[r²SCAN] Ta2N (P42/mnm), (201) surface: γ_surf = 2.61 J/m2
[HSE06] NaLuTe2 (R-3m): calculated minimum direct band gap = 3.22 eV
[BEEF-vdW, on RPBE's structures] (111) Li3Pd13 surface (Amm2, No. 38): ΔE_ads of H* (DFT, BEEF-vdW) = -0.39 eV, ΔE_ads of S* (DFT, BEEF-vdW) = -1.57 eV, hydrogen adsorption energy minus sulfur adsorption energy with the BEEF-vdW functional = 1.18 eV
[r²SCAN] Nb36IrSi23 (Pmm2): volume = 15.9 Å³ per atom
[r²SCAN+rVV10] In3GaBi4 (P-43m): elastic shear modulus = 8 GPa, elastic modulus (E) = 21 GPa
[r²SCAN] Hf5Sn2 (P-3m1, No. 164): total magnetic moment per atom = 0.00 Bohr magnetons per atom
[r²SCAN] PrTa2N4 (Cmcm, No. 63): elastic shear modulus = 153 GPa, elastic modulus (E) = 384 GPa
[HSEsol] AgZnInTe3 (Cm, No. 8): calculated Eg = 0.98 eV